DFT results

Q: What does rev-vdW-DF2 give for the ligand dissociation step on Rh(111) (BHOC(CF$_{3}$)(CHC(CF$_{3}$)(O))* → hfac* + BH*) (hfac: hexafluoroacetylacetonate) (remark: this method missed its lab check)?
A: The activation barrier relative to the adsorbed reactant is 1.33 eV.

Task: estimate the optB88-vdW//rev-vdW-DF2 result for the Cl-transfer step from adsorbed MoCl$_{4}$ to the Mo(111) surface, MoCl$_{4}$* → MoCl$_{3}$* + Cl* (remark: the same calculation in rev-vdW-DF2 missed its lab check; it probably has a faster way to split; the saddle is mainly another motion than the bond's breaking; further bonds break past the saddle).
Answer: activation barrier relative to the adsorbed reactant 0.10 eV and E$_{TS}$ − E(gas-phase reactant) -5.56 eV

Task: estimate the r²SCAN+rVV10//rev-vdW-DF2 result for the reaction SiI* → I* + Si* on Si-terminated tetragonal MoSi2(112) (remark: the same calculation in rev-vdW-DF2 missed its lab check; the surface itself rearranges).
Answer: activation barrier relative to the adsorbed reactant 0.11 eV

Task: estimate the optB88-vdW//rev-vdW-DF2 result for the elementary step CHCC(CH)CHC* + * → CHCCHC* + CHC* on Ru(10$\bar{1}$5) (remark: the same calculation in rev-vdW-DF2 missed its lab check).
Answer: activation barrier relative to the adsorbed reactant 0.45 eV

Q: What does RPBE//rev-vdW-DF2 give for the O-transfer step from adsorbed COOH to the Ir(111) surface, COOH* → COH* + O*?
A: The activation barrier relative to the adsorbed reactant is 1.90 eV.

Task: estimate the rev-vdW-DF2 result for SiH$_{3}$SiHSiH$_{3}$* → SiH$_{3}$SiH* + SiH$_{3}$* on Si-terminated RhSi(011) (MnP type, lattice parameters b < a < c) (remark: this method missed its lab check; an adsorbate has partly split).
Answer: activation barrier relative to the adsorbed reactant 0.51 eV

Q: What does optB88-vdW//rev-vdW-DF2 give for the H-transfer step from adsorbed CH$_{2}$NH$_{2}$ to the Co(0001) surface, CH$_{2}$NH$_{2}$* → CHNH$_{2}$* + H* (remark: the same calculation in rev-vdW-DF2 missed its lab check)?
A: The activation barrier relative to the adsorbed reactant is 0.58 eV.

Task: estimate the RPBE//rev-vdW-DF2 result for the reaction Ni(acac)* → Ni* + acac* on Al/Ni-terminated NiAl(110) (acac: acetylacetonate).
Answer: activation barrier relative to the adsorbed reactant 0.93 eV

Task: estimate the RPBE//rev-vdW-DF2 result for the I-transfer step from adsorbed SiI$_{2}$(CH$_{3}$)$_{2}$ to the Cu(111) surface, SiI$_{2}$(CH$_{3}$)$_{2}$* → SiI(CH$_{3}$)$_{2}$* + I* (remark: the reactant is unbound in this method, so this means little).
Answer: activation barrier relative to the adsorbed reactant 0.66 eV

Task: estimate the optB88-vdW//rev-vdW-DF2 result for F transfer from adsorbed SiFI to the Si/Ti-terminated C54-TiSi$_{2}$(131) surface (unit cell with a < b < c) to give SiI* and F* (remark: the same calculation in rev-vdW-DF2 missed its lab check).
Answer: activation barrier relative to the adsorbed reactant 0.12 eV